Computed values

According to DFT-r2SCAN, Ti2FePdBi2 (space group I-42d) has a T_ord (mean field) of 1260 K, a Θ_CW of -3900 K and a spin-wave bandwidth of 777 meV.

According to r2SCAN+rVV10, Sr2LaInN (space group P4/mmm) has a formation energy from the elements of -0.83 eV per atom.

At the DFT-r2SCAN level, Y2Fe4RhB4 (space group Fmmm) shows a 4d-projected local density of states at the Fermi level per eV per yttrium atom of 0.34, a 3d-projected local density of states at the Fermi level per eV per iron atom of 0.62, a 4d-projected local density of states at the Fermi level per eV per rhodium atom of 0.43 and a 2p-projected local density of states at the Fermi level per eV per boron atom of 0.11.

According to r2SCAN+rVV10, Rb3PdO2 (space group Pnnm) has a VB1–VB2 splitting in the spin channel of the VBM of 0.00 eV.

At the r2SCAN+rVV10 level, PdSiTe4 (space group C2/m) (remark: metallic, and in good metals electrons carry most of the heat) shows a Pugh's ductility index (B/G) of 1.93, a P-wave velocity V_P of 3.34 km/s, a shear sound velocity of 1.85 km/s, an average sound speed v_avg of 2.06 km/s, a Debye temperature of 207 K and a κ_min of 0.44 W/(m K).

According to DFT-r2SCAN, CaMn2PN (space group Cmcm) has a net magnetic moment μ of 0.00 μB/atom.

According to r2SCAN+rVV10 shifted to the HSE06 gap, Fr4RuO4 (space group I4/m) has a RI (long-wavelength limit) of 2.07, an ion-clamped dielectric constant of 4.28, a 589 nm refractive index of 2.19, a zero-frequency electronic birefringence Δn(0) of 0.216, a birefringence Δn at 589 nm of 0.267 and a direct absorption edge (α = 1 μm⁻¹) of 2.77 eV.

According to DFT-r2SCAN, FeRh2Pt (space group I-4m2) has a net magnetic moment μ of 1.07 μB/atom.

According to DFT-r2SCAN, Ti2IrN (space group R-3m) has an imaginary part of the interband dielectric function at 0.5 eV of 36, an imaginary part of the interband dielectric function at 0.75 eV of 43, an imaginary part of the interband dielectric function at 1 eV of 28, an imaginary part of the interband dielectric function at 1.25 eV of 28, an imaginary part of the interband dielectric function at 1.5 eV of 37 and an imaginary part of the interband dielectric function at 2 eV of 25.

At the DFT-r2SCAN level, BaAu (space group Cmcm) shows a plasma frequency ω_p of 4.18 eV, a square root of the mean-square Fermi velocity of 5.52 ×10⁵ m/s, a figure of merit ρ_0λ of 16.2 ×10⁻¹⁶ Ω m², a smallest principal plasma frequency of 3.29 eV, a largest principal plasma frequency of 5.09 eV and a ρ_0λ along the best axis of 11.3 ×10⁻¹⁶ Ω m².

According to DFT-r2SCAN, Li2Tl2ThS4 (space group C2/m) has an E_hull of 34 meV/atom, a cohesive energy E_c of 4.19 eV per atom, a density of 5.92 g/cm3 and a formation energy per atom including spin-orbit coupling of -1.370 eV per atom.

At the DFT-r2SCAN level, Y3Al4 (space group Immm) shows a net magnetic moment μ of 0.14 μB/atom.

According to r2SCAN+rVV10, AuBi2As (space group R-3m) has a V_zz(Bi) of -2.81 ×10²¹ V/m², a Bi quadrupolar asymmetry parameter η_Q of 0.00, a Bi quadrupolar coupling magnitude of 28.7 MHz, a highest ν_NQR(Bi) of 4.78 MHz, a V_zz(As) of 0.55 ×10²¹ V/m² and an As quadrupolar asymmetry parameter η_Q of 0.00.

According to DFT-r2SCAN, YbPdAl (space group Pnma) has a C44 of 53.4 GPa, a C55 of 32.6 GPa and a C66 of 30.9 GPa.

At the DFT-r2SCAN level, Sc3Ag3Ge2Si (space group P-62m) (remark: metallic, and in good metals electrons carry most of the heat) shows a Pugh's ductility index (B/G) of 1.63, a P-wave velocity V_P of 5.44 km/s, a shear sound velocity of 3.16 km/s, an average sound speed v_avg of 3.50 km/s, a Debye temperature of 397 K and a κ_min of 0.95 W/(m K).

At the DFT-r2SCAN level, V4MnGa (space group P4/mmm) shows a 3d-projected local density of states at the Fermi level per eV per vanadium atom of 0.93, a 3d-projected local density of states at the Fermi level per eV per manganese atom of 0.17, a 4s-projected local density of states at the Fermi level per eV per gallium atom of 0.006 and a 4p-projected local density of states at the Fermi level per eV per gallium atom of 0.14.